Relaxed structures from a DFT study of these cases:
- the reaction Zr* + F* + HBr(g) → ZrBr* + HF(g) at a top Zr atom (originally bonded to 6 F) on amorphous ZrF4
- the reaction ZrBr* + 3 F* → Zr vacancy + ZrF3Br(g) at a top Zr atom (originally bonded to 6 F) on amorphous ZrF4
- the reaction Zr* + 4 F* → Zr vacancy + ZrF4(g) at a top Zr atom (originally bonded to 6 F) on amorphous ZrF4
- the reaction Zr* + 4 F* + HBr(g) → Zr vacancy + ZrF3Br(g) + HF(g) at a top Zr atom (originally bonded to 6 F) on amorphous ZrF4
- the reaction Zr* + F* + SiBr4(g) → ZrBr* + SiFBr3(g) at a top Zr atom (originally bonded to 6 F) on amorphous ZrF4
- the reaction Zr* + 4 F* + SiBr4(g) → Zr vacancy + ZrF3Br(g) + SiFBr3(g) at a top Zr atom (originally bonded to 6 F) on amorphous ZrF4
- a top Zr atom (originally bonded to 6 F) carrying 1 Br (the surface has 1 F fewer) on amorphous ZrF4

They can include metastable forms and reference structures, such as a clean host or a free molecule. Learned potentials proposed many of the starting structures, and made any amorphous part.

A slab (BrF83Zr21), relaxed in r2SCAN+rVV10 with the first 29 atoms held:
105
Lattice="11.8 0 0 0 11.8 0 0 0 32.5" pbc="T T F"
F 5.17 3.667 6
F 0.532 4.225 6.299
F 5.885 0.834 6.603
F 3.021 1.759 6.646
F 0.841 9.251 6.901
F 9.832 0.775 7.142
Zr 4.769 2.257 7.186
F 8.232 7.753 7.41
F 10.081 3.403 7.685
F 5.358 6.38 7.696
F 0.776 6.566 7.722
Zr 11.765 4.638 8.037
F 10.121 5.927 7.964
F 6.467 2.883 8.49
F 3.026 7.664 8.563
Zr 1.106 8.451 8.568
F 0.235 2.608 8.72
F 3.941 3.478 8.74
F 10.767 8.273 8.673
F 2.725 10.107 8.707
Zr 10.246 1.605 8.767
F 4.37 0.72 8.857
F 1.751 4.505 8.991
F 11.655 0.06 9.06
Zr 8.93 7.241 9.077
F 4.989 9.115 9.229
Zr 4.928 7.051 9.395
F 8.822 0.213 9.552
F 8.221 5.291 9.582
F 6.933 7.456 9.733
F 8.897 2.819 9.781
F 8.556 9.285 9.776
Zr 4.128 10.893 9.966
F 11.126 4.884 10.105
F 5.766 5.199 10.096
F 3.421 5.912 10.123
F 0.644 9.707 10.079
F 6.31 10.947 10.055
F 0.779 7.114 10.243
Zr 7.021 3.526 10.33
Zr 3.121 3.915 10.604
F 2.256 11.65 10.562
F 2.15 2.297 10.698
F 10.878 1.413 10.858
F 5.012 3.03 10.914
F 9.986 7.08 10.891
F 7.041 1.68 11.026
Zr 8.117 10.826 11.078
Zr 0.299 11.56 11.114
F 10.279 10.604 11.163
F 3.547 9.51 11.376
F 1.428 4.783 11.467
F 4.968 7.465 11.495
F 4.486 0.239 11.633
Zr 11.64 6.088 11.778
F 7.722 4.134 12.108
F 2.426 7.269 12.262
F 8.293 9.236 12.346
F 8.883 0.397 12.366
F 3.884 4.662 12.394
F 0.76 10.162 12.507
F 6.589 11.036 12.516
F 10.062 5.117 12.624
F 0.827 0.947 12.657
F 11.623 7.843 12.816
F 8.045 6.701 13.05
Zr 3.89 8.212 13.124
F 2.283 3.116 13.514
F 0.556 5.502 13.593
F 5.984 8.313 13.649
F 4.38 10.184 13.633
Zr 5.238 0.354 13.713
F 5.001 2.432 13.691
F 3.201 0.654 13.925
F 9.088 2.744 13.898
F 6.176 4.768 13.925
F 10.559 10.893 13.944
Zr 8.282 4.802 14.108
F 7.136 1.112 14.16
F 4.139 6.531 14.183
F 2.244 8.812 14.286
Zr 7.924 8.399 14.377
Zr 9.197 0.685 14.476
Zr 4.075 4.199 14.493
Zr 0.171 9.38 14.467
F 9.956 8.481 14.568
F 8.204 10.566 14.55
F 11.139 1.38 14.67
F 1.189 11.192 14.744
Zr 1.498 1.541 14.753
F 10.224 5.121 15.16
F 8.115 6.54 15.346
F 0.542 3.375 15.419
F 2.384 5.202 15.372
F 0.408 7.379 15.371
F 5.254 11.729 15.532
F 3.238 2.657 15.597
F 7.843 3.963 15.73
Zr 0.367 5.365 15.692
F 7.097 8.776 16.02
F 4.888 4.606 16.128
F 8.968 0.774 16.322
F 11.578 9.723 16.268
F 1.437 1.152 16.584
Br 0.239 5.475 18.153

A slab (BrF83Zr21), relaxed in r2SCAN+rVV10 with the first 29 atoms held:
105
Lattice="11.8 0 0 0 11.8 0 0 0 32.5" pbc="T T F"
F 5.17 3.667 6
F 0.532 4.225 6.299
F 5.885 0.834 6.603
F 3.021 1.759 6.646
F 0.841 9.251 6.901
F 9.832 0.775 7.142
Zr 4.769 2.257 7.186
F 8.232 7.753 7.41
F 10.081 3.403 7.685
F 5.358 6.38 7.696
F 0.776 6.566 7.722
Zr 11.765 4.638 8.037
F 10.121 5.927 7.964
F 6.467 2.883 8.49
F 3.026 7.664 8.563
Zr 1.106 8.451 8.568
F 0.235 2.608 8.72
F 3.941 3.478 8.74
F 10.767 8.273 8.673
F 2.725 10.107 8.707
Zr 10.246 1.605 8.767
F 4.37 0.72 8.857
F 1.751 4.505 8.991
F 11.655 0.06 9.06
Zr 8.93 7.241 9.077
F 4.989 9.115 9.229
Zr 4.928 7.051 9.395
F 8.822 0.213 9.552
F 8.221 5.291 9.582
F 6.932 7.462 9.715
F 8.893 2.823 9.782
F 8.555 9.285 9.756
Zr 4.126 10.9 9.959
F 6.302 10.953 10.033
F 11.115 4.893 10.083
F 5.795 5.223 10.1
F 0.646 9.688 10.088
F 3.449 5.902 10.198
F 0.823 7.096 10.224
Zr 7.029 3.539 10.323
Zr 3.083 3.898 10.595
F 2.245 11.636 10.583
F 2.132 2.278 10.795
F 10.864 1.402 10.851
F 5.006 3.112 10.943
F 9.972 7.071 10.887
F 7.011 1.696 11.018
Zr 8.102 10.818 11.077
F 10.271 10.581 11.165
Zr 0.281 11.539 11.15
F 1.393 4.766 11.447
F 3.577 9.531 11.394
F 5.011 7.495 11.487
F 4.495 0.295 11.586
Zr 11.649 6.113 11.747
F 7.749 4.079 12.129
F 2.51 7.287 12.283
F 8.262 9.203 12.303
F 8.867 0.351 12.389
F 0.796 10.146 12.531
F 6.563 11.06 12.494
F 3.595 4.382 12.562
F 10.094 5.09 12.602
F 0.683 0.897 12.732
F 11.635 7.893 12.686
F 8.019 6.643 13.015
Zr 3.945 8.287 13.121
F 0.588 5.658 13.558
F 6.013 8.397 13.633
F 4.373 10.279 13.633
Zr 5.202 0.451 13.671
F 3.127 0.852 13.723
F 5.169 2.543 13.713
F 9.178 2.602 13.852
F 6.282 4.895 13.939
F 0.922 3.265 13.972
F 10.578 10.887 13.95
Zr 8.457 4.717 14.073
F 4.305 6.537 14.133
F 7.142 1.014 14.204
Zr 7.983 8.313 14.333
F 2.354 8.816 14.318
Zr 9.215 0.584 14.517
F 9.995 8.448 14.454
Zr 0.223 9.265 14.496
Zr 4.37 4.385 14.578
F 8.204 10.44 14.555
F 1.212 11.137 14.783
Zr 1.438 1.462 14.878
F 11.134 1.289 15.028
F 3.154 2.855 15.138
F 10.363 4.728 15.076
F 0.462 7.356 15.24
F 2.549 5.252 15.276
F 8.444 6.425 15.276
F 5.031 0.147 15.504
Zr 0.536 4.98 15.539
F 7.848 3.829 15.616
F 7.147 8.51 16.001
F 11.496 9.694 16.244
F 8.846 0.635 16.341
F 0.753 3.153 16.312
F 5.045 4.547 16.309
F 2.04 0.951 16.575
Br 0.222 5.806 17.86

A slab (BrF83Zr21), relaxed in r2SCAN+rVV10 with the first 29 atoms held:
105
Lattice="11.8 0 0 0 11.8 0 0 0 32.5" pbc="T T F"
F 5.17 3.667 6
F 0.532 4.225 6.299
F 5.885 0.834 6.603
F 3.021 1.759 6.646
F 0.841 9.251 6.901
F 9.832 0.775 7.142
Zr 4.769 2.257 7.186
F 8.232 7.753 7.41
F 10.081 3.403 7.685
F 5.358 6.38 7.696
F 0.776 6.566 7.722
Zr 11.765 4.638 8.037
F 10.121 5.927 7.964
F 6.467 2.883 8.49
F 3.026 7.664 8.563
Zr 1.106 8.451 8.568
F 0.235 2.608 8.72
F 3.941 3.478 8.74
F 10.767 8.273 8.673
F 2.725 10.107 8.707
Zr 10.246 1.605 8.767
F 4.37 0.72 8.857
F 1.751 4.505 8.991
F 11.655 0.06 9.06
Zr 8.93 7.241 9.077
F 4.989 9.115 9.229
Zr 4.928 7.051 9.395
F 8.822 0.213 9.552
F 8.221 5.291 9.582
F 6.929 7.453 9.743
F 8.906 2.827 9.791
F 8.545 9.29 9.772
Zr 4.12 10.898 9.964
F 6.293 10.957 10.047
F 11.189 4.9 10.093
F 5.761 5.201 10.101
F 3.41 5.921 10.115
F 0.644 9.698 10.099
F 0.811 7.114 10.248
Zr 7.03 3.532 10.342
Zr 3.123 3.919 10.564
F 2.227 11.661 10.555
F 2.173 2.301 10.809
F 10.868 1.401 10.853
F 5.017 3.025 10.88
F 10.007 7.056 10.872
F 7.05 1.681 11.019
Zr 8.096 10.834 11.08
Zr 0.273 11.54 11.112
F 10.269 10.585 11.162
F 3.508 9.52 11.376
F 1.454 4.748 11.514
F 4.92 7.477 11.492
F 4.457 0.25 11.616
Zr 11.685 6.098 11.816
F 7.654 4.139 12.166
F 3.898 4.671 12.327
F 2.407 7.266 12.288
F 8.229 9.237 12.328
F 8.871 0.387 12.369
F 10.117 5.015 12.507
F 6.559 11.071 12.507
F 0.781 10.22 12.558
F 0.745 0.999 12.663
F 11.594 7.897 12.766
F 8.132 6.703 13.041
Zr 3.852 8.265 13.122
F 5.051 2.471 13.572
F 0.607 5.589 13.641
F 5.948 8.306 13.601
F 4.365 10.208 13.626
Zr 5.218 0.414 13.695
F 2.637 3.021 13.845
F 3.17 0.659 13.912
F 9.183 2.711 13.888
F 10.541 10.924 13.908
F 6.167 4.928 14.043
F 7.13 1.148 14.14
Zr 8.438 4.85 14.105
F 4.15 6.562 14.21
F 2.215 8.833 14.295
Zr 4.217 4.345 14.396
Zr 7.868 8.409 14.375
Zr 9.155 0.679 14.506
F 9.885 8.528 14.512
Zr 0.105 9.362 14.489
F 8.165 10.573 14.533
Zr 1.386 1.508 14.688
F 11.111 1.284 14.938
F 1.151 11.231 14.859
F 10.215 5.39 14.956
F 0.562 3.387 15.075
F 2.546 5.031 15.342
F 7.996 6.572 15.347
F 0.237 7.447 15.314
F 5.234 11.792 15.511
F 7.9 3.961 15.667
Zr 0.449 5.39 15.84
F 4.706 3.524 16.003
F 6.996 8.822 15.987
F 8.827 0.74 16.334
F 11.427 9.792 16.251
F 2.166 1.546 16.383
F 1.421 6.256 17.202
Br 10.946 4.252 17.673

A slab (BrF83Zr21), relaxed in r2SCAN+rVV10 with the first 29 atoms held:
105
Lattice="11.8 0 0 0 11.8 0 0 0 32.5" pbc="T T F"
F 5.17 3.667 6
F 0.532 4.225 6.299
F 5.885 0.834 6.603
F 3.021 1.759 6.646
F 0.841 9.251 6.901
F 9.832 0.775 7.142
Zr 4.769 2.257 7.186
F 8.232 7.753 7.41
F 10.081 3.403 7.685
F 5.358 6.38 7.696
F 0.776 6.566 7.722
Zr 11.765 4.638 8.037
F 10.121 5.927 7.964
F 6.467 2.883 8.49
F 3.026 7.664 8.563
Zr 1.106 8.451 8.568
F 0.235 2.608 8.72
F 3.941 3.478 8.74
F 10.767 8.273 8.673
F 2.725 10.107 8.707
Zr 10.246 1.605 8.767
F 4.37 0.72 8.857
F 1.751 4.505 8.991
F 11.655 0.06 9.06
Zr 8.93 7.241 9.077
F 4.989 9.115 9.229
Zr 4.928 7.051 9.395
F 8.822 0.213 9.552
F 8.221 5.291 9.582
F 6.932 7.448 9.728
F 8.904 2.83 9.791
F 8.549 9.281 9.764
Zr 4.128 10.899 9.963
F 6.3 10.949 10.04
F 11.162 4.884 10.094
F 5.755 5.195 10.096
F 3.409 5.936 10.137
F 0.655 9.7 10.096
Zr 7.025 3.525 10.335
F 0.814 7.107 10.258
Zr 3.125 3.93 10.571
F 2.236 11.673 10.555
F 10.871 1.41 10.848
F 2.167 2.321 10.847
F 5.01 3.028 10.893
F 10 7.078 10.881
F 7.048 1.679 11.016
F 10.289 10.585 11.146
Zr 8.104 10.816 11.083
Zr 0.282 11.551 11.114
F 3.537 9.532 11.383
F 1.445 4.77 11.517
F 4.985 7.494 11.483
F 4.478 0.27 11.6
Zr 11.646 6.08 11.8
F 7.616 4.09 12.18
F 3.873 4.667 12.348
F 8.302 9.219 12.328
F 8.895 0.346 12.383
F 2.51 7.256 12.356
F 10.034 5.063 12.514
F 0.8 10.228 12.547
F 6.587 11.083 12.494
F 0.711 1.001 12.687
F 11.68 7.877 12.757
F 8.04 6.638 13.039
Zr 3.954 8.3 13.126
F 0.449 5.512 13.636
F 6.05 8.385 13.587
F 4.44 10.261 13.615
Zr 5.205 0.454 13.691
F 5.036 2.511 13.663
F 3.136 0.701 13.836
F 9.148 2.589 13.839
F 10.564 10.847 13.946
F 2.601 3.082 13.966
Zr 8.394 4.709 14.116
F 6.146 4.928 14.067
F 7.133 1.066 14.184
F 4.299 6.643 14.25
F 2.347 8.966 14.249
Zr 4.165 4.443 14.439
Zr 7.98 8.305 14.361
Zr 9.167 0.587 14.519
F 10.015 8.403 14.517
Zr 0.217 9.329 14.483
F 8.2 10.462 14.567
Zr 1.382 1.509 14.723
F 1.161 11.22 14.865
F 11.101 1.241 14.953
F 10.222 4.746 15.023
F 0.527 3.337 15.247
F 2.478 5.319 15.177
F 8.272 6.428 15.326
F 0.697 7.43 15.262
F 5.125 0.088 15.519
F 7.756 3.769 15.613
Zr 0.324 5.411 15.821
F 7.101 8.586 15.994
F 4.57 3.707 16.105
F 11.535 9.669 16.26
F 8.843 0.671 16.351
F 2.191 1.428 16.398
F 10.838 6.34 16.842
Br 1.4 4.67 17.965
